DFT results

crystal  space group  method  remark  enthalpy of mixing ΔH_mix from the P3m1 end members MgCdSSe and MgZnSSe [meV/atom]
Mg3Zn2CdS3Se3  P31m  DFT (PBE)  doubtful: it includes the strain energy of another functional's geometry  -4.707
Mg3ZnCd2S3Se3  P31m  PBEsol+D3(BJ)  doubtful: it includes the strain energy of another functional's geometry  -4.821